crystal, system, method, remark, calculated mean energy of the P p level in the gap above the valence band edge [eV], "calculated phosphorus p gap-level bottom, from the VBM [eV]", "calculated top of the in-gap P p band, measured from the valence band maximum [eV]", fractional occupation of the P p impurity level within the gap [%], P site projection of the P p impurity level in the gap [%]
"P-substituted InGaZnO₄ (R3m, 11.1% of the Zn sublattice, 1.4×10²¹ cm⁻³)", "crystal with separate Ga and Zn layers, neutral dopants in a periodic supercell, undoped r2SCAN lattice parameters, C_s site symmetry, without SOC", HSE06 on r2SCAN geometries, "not checked against measurements; the host is distorted throughout the cell; another form is close in energy, and other methods may prefer it; the valence band edge is ill-defined", 1.61, 1.59, 1.64, 100, 34